DFT results

When lanthanum orthovanadate (LaVO$_{4}$) (P4/nbm, no. 125) (at a pressure of 1.5 GPa) is calculated with PBEsol, the ΔH relative to I41/amd is 55.55 meV atom⁻¹.